According to r2SCAN ΔSCF on r2SCAN+rVV10 geometries, a surface Al atom (bonded to 3 O, and to O of the adsorbate; 0.3 Å above the adsorbate-free surface's top heavy atom) beside reacted hexafluoroacetylacetone (enol) (split into C5HF6O2 (on Al) and H (on O)) on clean (0001)-oriented α-Al₂O₃ surface (adsorption density 0.73 nm⁻²) (remark: its lab check passed, but had no case like this; other products may be lower) has an Al 2p3/2 chemical shift referenced to the substrate's own Al 2p3/2 line of 0.23 eV, an initial-state part of BE(Al 2p3/2) − BE(substrate Al 2p3/2) of -0.11 eV and a final-state contribution to the Al 2p3/2 core-level shift relative to the substrate peak of 0.34 eV.